Computed values

We ran r2SCAN on Sr2CaO3 in P-3m1 and found that its average Bader volume per Sr atom is 16.6 Å^3, its average Bader volume per Ca atom is 12.3 Å^3 and its average Bader volume per O atom is 16.9 Å^3. We ran r²SCAN+rVV10 on tetragonal C10H6CuN4NiS4 in #131 and found that its splitting between the top valence band and the next same-spin band is 0.11 eV. When trigonal Co2ScYGe2 in #164 is calculated with r2SCAN, the reflectance at a wavelength of 450 nm is 37 %, the reflectance at a wavelength of 550 nm is 43 %, the reflectance at a wavelength of 633 nm is 48 % and the reflectance at a wavelength of 650 nm is 49 %. We ran r²SCAN+rVV10 on trigonal W3Se2S4 in #156 and found that its average Bader volume per W atom is 13.2 Å^3, its average Bader volume per Se atom is 24.2 Å^3 and its average Bader volume per S atom is 21.9 Å^3. When tetragonal Fe2DySi2 in #139 is calculated with r2SCAN, the elastic shear modulus is 72.6 GPa, the elastic modulus is 184 GPa, the transverse contraction ratio is 0.27, the ρ_calc is 7.07 g/cm³, the incompressibility K is 132 GPa and the universal anisotropy index (5G_V/G_R + K_V/K_R − 6) is 0.50. We ran r2SCAN on cubic CuRuYLa in #216 and found that its absorption cross section per unit volume of a small sphere in water from 400 to 700 nm is 16 μm²/μm³ and its absorption cross section per unit volume of a small sphere in water from 700 to 1350 nm is 5.8 μm²/μm³. When cubic GaFeV6 in #200 is calculated with r2SCAN, the electric field gradient (EFG) V_zz at vanadium nuclei is 3.61 ×10²¹ V/m², the (V_xx − V_yy)/V_zz at the V site is 0.91, the modulus of the vanadium nuclear quadrupole coupling e²Qq/h is 4.54 MHz, the V NQR frequency ν_NQR (highest line) is 0.886 MHz, the electric field gradient (EFG) V_zz at iron nuclei is 0.00 ×10²¹ V/m² and the electric field gradient (EFG) V_zz at gallium nuclei is 0.00 ×10²¹ V/m². When rhombohedral Sn2AuPd4Ca in #166 is calculated with r2SCAN, the real part of the dielectric function at 633 nm is -1.6 and the imaginary relative permittivity (2nk) at 633 nm is 10. We ran r²SCAN+U on tetragonal Co2CuO4 in #141 and found that its electron effective mass is 4.30 mₑ. We ran r²SCAN+rVV10 on monoclinic Pu2MgTl3S6 in #12 and found that its minimum magnesium–sulfur bond distance d_min is 2.67 angstrom, its minimum plutonium–sulfur bond distance d_min is 2.73 angstrom and its minimum thallium–sulfur bond distance d_min is 3.19 angstrom. When rhombohedral Rb2BaSe2O6 in #166 is calculated with r²SCAN + SOC, the SOC-corrected r2SCAN band gap is 4.51 eV. We ran HSE06 on monoclinic PaAg2K2Se4 in #12 and found that its calculated band gap is 2.0 eV. We ran r²SCAN+U on triclinic Cr2YSr3O8 in #1 and found that its B/G is 1.69, its longitudinal wave speed c_L is 6.81 km/s, its transverse sound velocity is 3.92 km/s, its mean acoustic wave velocity is 4.35 km/s, its Debye temperature T_D is 553 K and its minimum lattice thermal conductivity is 1.5 W/(m·K). We ran r²SCAN+rVV10 on Rb2PaCl4F2 in C2/m and found that its formation energy from the elements is -2.8 eV atom⁻¹. When Ti2VO5(OH) in P21/c is calculated with r²SCAN+U, the average Bader volume per Ti atom is 6.8 Å^3, the average Bader volume per V atom is 8.0 Å^3, the average Bader volume per O atom is 12.4 Å^3 and the average Bader volume per H atom is 1.6 Å^3. When triclinic Rb2IClF6 in #1 is calculated with r2SCAN, the energy above the ground-state hull is 19 meV per atom, the atomisation energy per atom is 3.00 eV atom⁻¹, the ρ_calc is 3.59 g/cm³ and the ΔE_f with SOC is -2.055 eV atom⁻¹.